Task: estimate the DFT (r2SCAN) result for ScSe [P63/mmc, hexagonal].
Answer: c13 72.64 GPa, c33 157.3 GPa, c44 75.93 GPa, polycrystalline Poisson's ratio ν (Hill average) 0.248, isotropic aggregate V_P 5.606 km s⁻¹ and transverse elastic wave velocity in the polycrystal 3.245 km s⁻¹